crystal	system	functional	remark	Y 3d5/2 binding energy shift relative to the substrate peak [eV]
bare (111) slab of bixbyite-phase Y2O3	surface Y atom (bonded to 5 O, and to Cl of the adsorbate; 0.9 Å below the adsorbate-free surface's top heavy atom; one of 3 alike) beside reacted SiMe3Cl (split into C3H9Si (on O and Y) and Cl (on Y)), adsorption density 0.52 nm⁻²	PBEsol ΔSCF on r2SCAN+rVV10 geometries	its lab check passed, but had no case like this; other products may be lower; less sure for a transition metal in a compound	0.24